Computed values

crystal & symmetry & method & result \\
\hline
Ca2 Mg1 O3 & P$\bar{3}$m1 & r2SCAN & elastic stiffness constant C$_{11}$ 230 GPa; elastic stiffness constant C$_{12}$ 82.1 GPa; elastic stiffness constant C$_{13}$ 67.5 GPa; elastic stiffness constant C$_{33}$ 263 GPa; elastic stiffness constant C$_{44}$ 89.1 GPa; elastic stiffness constant C$_{14}$ -10.9 GPa \\
Ca6 S5 Se1 & C2/m & r2SCAN & elastic stiffness constant C$_{44}$ 48.0 GPa; elastic stiffness constant C$_{55}$ 48.1 GPa; elastic stiffness constant C$_{66}$ 41.4 GPa; elastic stiffness constant C$_{15}$ -9.2 GPa; elastic stiffness constant C$_{25}$ 9.2 GPa; elastic stiffness constant C$_{35}$ 0.0 GPa \\